{"formula": "rhombohedral Bi2Te3", "sg": "R-3m", "case": "Ta substituting for Bi, 1 in 14", "xc": "DFT-HSE06", "remark": "doubtful: it includes the strain energy of another functional's geometry", "substitution energy [eV]": 0.76}
{"formula": "AgCu2O4 (silver copper oxide)", "sg": "C2/c", "case": "N_O, 1 out of 16", "xc": "DFT-PBEsol", "substitution energy [eV]": 2.86}
{"formula": "HgZnSe2 (mercury zinc selenide)", "sg": "P3m1", "case": "Cd_Zn (site 4 of 4), 1 out of 12", "xc": "SCAN+rVV10", "remark": "doubtful: it includes the strain energy of another functional's geometry", "substitution energy [eV]": 0.08}
{"formula": "AgZrPO5", "sg": "C2/c", "case": "Ge substituting for P, 1 in 4", "xc": "SCAN+rVV10", "remark": "doubtful: it includes the strain energy of another functional's geometry", "substitution energy [eV]": 4.02}